Calculated properties

According to RPBE ΔSCF on r2SCAN+rVV10 geometries, a surface Mo atom (bonded to 10 Mo, and to C of the adsorbate; 0.1 Å above the adsorbate-free surface's top heavy atom) beside intact adsorbed CF2 on clean Mo(110) surface (surface coverage 0.89 nm⁻²) (remark: its lab check passed, but had no case like this; at best metastable, as a reacted form is lower) has a Mo 3d5/2 core-level binding energy (CLBE, Fermi-level reference, aligned to one measured peak) of 227.66 eV and a Mo 3d5/2 relative binding energy (substrate line set to zero) of -0.24 eV.

At the DFT (r2SCAN) level, a Zn atom (with a share of the trapped electrons; neighbours O at 1.94, 1.96 and 2.09 Å; nearest metal Ga at 2.43 Å; 4.21 Å from the defect) at interstitial H (charge -1; as a hydroxyl; nearest metals Ga at 2.5 Å, Zn at 2.5 Å, In at 3.0 Å, In at 3.0 Å and Ga at 3.0 Å) in amorphous multicomponent oxide with In, Ga and Zn cations in a mole ratio of 1:3:6 (remark: such values missed their lab check; a learned potential made the glass; it may ionize in a larger cell; metals trap two of the electrons, and in HSE06 such forms are almost never as stable as charge +1) shows a ⁶⁷Zn quadrupole coupling constant (C_Q) of -16.1 MHz and a quadrupole asymmetry parameter η of 0.64.

At the r2SCAN ΔSCF on r2SCAN+rVV10 geometries level, a C atom (bonded to H, 2 C and Pt; one of 2 alike) of intact adsorbed Pt(MeCp)Me3 on bare Si(100) slab with p(2×2) dimer buckling (surface coverage 0.85 nm⁻²) (remark: not checked against measurements; partly dissociated, with a bond stretched by over 18%; at best metastable, as a reacted form is lower) shows a core-level C 1s binding-energy shift (relative to C bonded to H, 2 C and Pt in gaseous Pt(MeCp)Me3, a mean over 2 such atoms) of -0.41 eV, an initial-state part of the C 1s shift (relative to C bonded to H, 2 C and Pt in gaseous Pt(MeCp)Me3, a mean over 2 such atoms) of 1.02 eV and a final-state (screening) part of the C 1s shift (relative to C bonded to H, 2 C and Pt in gaseous Pt(MeCp)Me3, a mean over 2 such atoms) of -1.43 eV.

According to hybrid DFT (HSE06), a scandium dopant on a gallium site complexed with a manganese dopant on a gallium site in wurtzite gallium nitride (P63mc, No. 186) (charge +1, spin 3/2, about Cs symmetry, nucleus: Ga with 4 N at 1.93 to 2.01 Å, 3.2 Å from the atom with the most spin, mean of 2 alike) has a ⁶⁹Ga quadrupolar coupling constant CQ of 19.6 MHz, a η of 0.17, an integrated spin magnetization in the atom's Voronoi volume of 0.006 electrons, a PAW-sphere s spin population of the atom of 0.003 electrons, an integrated p spin density inside the atomic PAW sphere of 0.004 electrons and an atomic d spin population ρd (PAW sphere) of -0.001 electrons.

At the harmonic transition-state theory on r2SCAN+rVV10//rev-vdW-DF2 level, cyclo[CCHCH(O)CHCH](ads) → CHCCHCHCHO(ads) on Pt(111) (remark: the same calculation in rev-vdW-DF2 missed its lab check on barriers) shows a log10(kf/s⁻¹) at 200 °C of 4.8, a log10(kf/s⁻¹) at 300 °C of 6.4, a log10(kf/s⁻¹) at 400 °C of 7.6 and a lg(k_rev/s⁻¹) at 300 °C of -0.1.

According to TASK, a C vacancy near the Al2O3/4H-SiC(0001) interface (SiC side of interface 1 between Si-face 4H-SiC(0001) and Al2O3, depth 1.4 Å, site with bonds to 4 Si) (remark: one site in one model; the defect moves or rebonds away from this site; the same calculation in HSE06 missed its lab check) has a (+2/0) charge transition level above the VBM of 4H-SiC of 1.51 eV.

At the r2SCAN on r2SCAN+rVV10 geometries level, a free-standing (101) slab of polar orthorhombic (Pca21) ZrO2 with 8 cation layers (polar axis: c, cell: 1x2 (74 Å²), positive face: F⁻ added, negative face: F replaces O, 1 of each per cell) (remark: not checked against measurements; includes the effect of the field from its faces' net charge; the bare film is only metastable) shows a reaction energy per pair of surface charges added to the bare film, consuming HF and releasing H2O (negative = favorable) of -4.930 eV.

According to HSE06 on r2SCAN geometries, an O atom (bonded to 2 In and 1 Ga; 3.29 Å from the defect) at interstitial H (charge +1; as a hydroxyl; nearest metals Ga at 2.2 Å, Zn at 2.4 Å, Zn at 2.4 Å, Zn at 2.5 Å and In at 2.7 Å) in amorphous InGaZnO4 cooled from the melt at 3 K/ps (remark: such values missed their lab check; a learned potential made the glass) has a NQCC C_Q for ¹⁷O of 3.14 MHz.

At the r2SCAN+rVV10 on rescaled rev-vdW-DF2 geometries level, inward diffusive transport of oxygen at the stepped (211)-oriented Ir surface (15.1 at./nm² of adsorbed O (11 per simulation cell), weakest-bound atom migrating from the shallower (≤ 2.15 Å) to the deeper (2.15–4.3 Å) subsurface region, most stable site in each, others as surface spectators) (remark: not checked against measurements) shows an overall activation energy (no ZPE) of 4.09 eV.

According to G0W0@ωB97X-D3(BJ)//ωB97X-D3(BJ), gaseous MoO2S (name: dioxosulfidomolybdenum) (remark: not checked against measurements) has a binding energy of occupied level 7, counted from the highest, with levels of like energy grouped of 14.1 eV, a binding energy of occupied level 8, counted from the highest, with levels of like energy grouped of 14.5 eV, a binding energy of occupied level 9, counted from the highest, with levels of like energy grouped of 14.7 eV, a binding energy of occupied level 10, counted from the highest, with levels of like energy grouped of 20.9 eV and a binding energy of occupied level 11, counted from the highest, with levels of like energy grouped of 28.4 eV.

At the DFT (r2SCAN) level, a phosphorus-on-indium antisite complexed with a phosphorus-on-indium antisite in cubic indium phosphide (F-43m, No. 216) (charge 0, C1 symmetry, local vibrational mode: the 11th highest of 15 found about its light atoms, in a phonon gap) (remark: further local modes may be missing) shows a proportion of the vibrational mode's kinetic energy localised on one phosphorus atom 2.19 Å from the defect's phosphorus of 0.47, a share of the mode's kinetic energy on the defect's P with the shorter distance to its nearest P of 0.22, a fraction of the mode's kinetic energy on a nearby In atom of 0.08, a proportion of the vibrational mode's kinetic energy localised on one phosphorus atom 2.29 Å from the defect's phosphorus of 0.06, a proportion of the vibrational mode's kinetic energy localised on one phosphorus atom 2.22 Å from the defect's phosphorus of 0.05 and a deviation of the local-mode displacement from a ⟨111⟩ direction for the defect P atom having the shorter P–P nearest-neighbour distance of 19 °.

At the harmonic transition-state theory on r2SCAN+rVV10//rev-vdW-DF2 level, the reaction Ti(CH3CH(CH3)O)2* → Ti(CH3CH(CH3)O)* + CH3CH(CH3)O* on Si/Ti-terminated C54-TiSi2(131) (axes a < b < c) (remark: the same calculation in rev-vdW-DF2 missed its lab check on barriers) shows a log10(kf/s⁻¹) at 200 °C of -4.7, a log10(kf/s⁻¹) at 300 °C of -1.5, a log10(kf/s⁻¹) at 400 °C of 0.8 and a common logarithm of the rate constant of the back reaction in s⁻¹ per site, at 300 °C and unit coverages of 8.0.

At the DFT (PBEsol) level, the band of the antisymmetric C-H stretch of CH3 bonded to Si (4 modes per cell) at the reacting site after the step SiMe3Cl → SiMe3* + Cl* on TiN(100) (bare) (lateral cell size 1.2 nm²) (remark: not checked against measurements; the product may have lower forms) shows an infrared intensity per cell for polarization perpendicular to the surface of 3.1 km/mol.

According to DFT (r2SCAN), an O atom (bonded to 1 In and 3 Zn; 3.18 Å from the defect) at interstitial H (charge -1; as H on metal; nearest metals In at 1.9 Å, In at 2.0 Å, Zn at 2.8 Å, In at 2.9 Å and Zn at 3.1 Å) in amorphous In-Zn-O with In:Zn = 1:2 (remark: not checked against measurements; a learned potential made the glass; usually not the lowest form at this charge; without the cell's charged background, about 0.2 eV higher per unit of positive charge; with the core hole its sign may differ) has an O 1s binding energy shift in the initial-state approximation, relative to the O mean in the pristine film of -0.36 eV and a ΔEB(O 1s, initial state) with respect to the same site in the defect-free cell of 0.07 eV.

At the r2SCAN+rVV10 level, MoF6 on clean MgO(100) (molecularly adsorbed at 0.71 per nm²) (remark: a bond of the surface opens) shows a deformation energy of the substrate of 1.24 eV, an adsorbate deformation energy of 2.20 eV, an adsorbate-surface interaction energy E_int at the adsorbed geometry of -5.83 eV and a non-local van der Waals contribution to the adsorption energy of -0.36 eV.

At the all-electron r2SCAN ΔSCF on r2SCAN+rVV10 geometries level, an N atom (bonded to C and N) of gaseous 1,2,4-triazole (isolated molecule) shows a XPS chemical shift of N 1s vs. N bonded to 3 H in NH3(g) of 0.28 eV.

At the DD-r2SCAN level, a scandium vacancy in cubic scandia (Ia-3, No. 206) (6-coordinate Sc site, mean Sc–O bond length 2.12 Å, spin-only moments 1 μB (charge -2) and 0 μB (charge -3)) (remark: one charge is never the lowest (negative U); the carrier changes its orbital on the way; such barriers missed their lab check, and real ones can be far lower) shows a classical electron capture barrier at charge -2 from the configuration coordinate diagram of 1.92 eV, a ΔEb for e⁻ capture (Marcus), initial charge state -2 of 1.98 eV and a hole capture barrier from Marcus theory (initial charge state -3) of 0.10 eV.

At the RPBE on r2SCAN geometries level, an extra Na atom in amorphous Zr41Si11N48 (relaxed from the largest voids, mean over sites) (remark: not checked against measurements; a learned potential made the glass) shows a solution energy relative to bulk Na of 0.54 eV.

At the PBEsol ΔSCF on r2SCAN+rVV10 geometries level, an O atom (bonded to C, and to Cu of the surface; accepting an H bond from O) of intact adsorbed acetylacetone (enol) on clean Cu(100) surface (surface coverage 0.99 nm⁻²) (remark: its lab check passed, but had no case like this) shows an O 1s core-level binding energy (CLBE, Fermi-level reference, aligned to one measured peak) of 530.90 eV.

According to DFT (LDA), tetragonal (P42/nmc) ZrO2 with Sr on 3.12% of the cation sites, compensating vacancies on 1.56% of the O sites and uncompensated vacancies on 1.56% of the O sites (stress-free, one quasi-random Zr31SrO62 cell) (remark: the same calculation in r2SCAN+rVV10 missed its lab check) has an orientationally averaged static dielectric constant, clamped cell of 41.6, a lowest principal clamped static permittivity ε^S of 22.9, an intermediate principal static dielectric constant at constant strain of 49.0 and a maximum principal value of the clamped static dielectric tensor (constant strain) of 52.8.

At the DFT (r2SCAN) level, interstitial Si at the C core of the 90° Shockley partial in SiC (F-43m) (Burgers vector 1/6⟨112⟩, line along ⟨110⟩, glide plane (111), core structure: glide set, with the double-period reconstruction, one defect per 12.3 Å of line) (remark: not checked against measurements; an electronic state is unsure) shows a charge transition level ε(+2/+1) at the dislocation core, relative to the bulk VBM of 0.65 eV, a charge transition level ε(+1/0) at the dislocation core, relative to the bulk VBM of 1.34 eV, a charge transition level ε(0/-1) at the dislocation core, relative to the bulk VBM of 1.65 eV, a charge transition level ε(+3/+2) in the bulk, relative to the VBM of 1.28 eV and a charge transition level ε(+2/0) in the bulk, relative to the VBM of 1.42 eV.

According to DFT (r2SCAN), a Ga atom (bonded to 4 O; 3.65 Å from the defect) at an O vacancy holding one H (charge +1; as H on metal; the missing O was bonded to 2 Ga and 1 Zn; nearest metals Ga at 1.8 Å, Zn at 2.1 Å, Ga at 2.8 Å, Zn at 2.9 Å and Ga at 3.2 Å) in amorphous Ga-Zn-O with Ga:Zn = 1:1 (remark: not checked against measurements; a learned potential made the glass; without the cell's charged background, about 0.2 eV higher per unit of positive charge; with the core hole its sign may differ) has a Ga 1s binding energy shift in the initial-state approximation, relative to the Ga mean in the pristine film of 0.65 eV and a ΔEB(Ga 1s, initial state) with respect to the same site in the defect-free cell of -0.04 eV.

According to r2SCAN-D4//ωB97X-D3(BJ), the prereactive complex in the gas-phase abstraction reaction of WOF4 with SiCl3 forming WOF3 and SiCl3F (2S+1 = 2) (remark: not checked against measurements; strong spin-orbit coupling is left out) has an enthalpy relative to the separated reactants at 298 K of -22.7 kJ/mol.

According to hybrid DFT (HSE06), cation-codoped polar orthorhombic Hf0.5Zr0.5O2 containing Ba (3.12% of cation sites) and W (3.12% of cation sites) (σ = 0, Hf15Zr15BaWO64 SQS (one configuration), monodomain, direction 1 = longest axis, direction 3 = +P defined from the fluorite structure) (remark: not checked against measurements) has a C44 of 87 GPa, a C55 of 65 GPa and a C66 of 112 GPa.